one Na atom on free-standing graphene with a four-atom hole (one C and its three neighbours) whose 6 rim atoms each carry one H, where it lands | r2SCAN+rVV10 | Bader charge on the Na atom: 0.91 e | Hirshfeld moment on Na: 0.00 Bohr magnetons | net magnetic moment (spin): 1 Bohr magnetons | minimum Na–C distance: 2.52 Å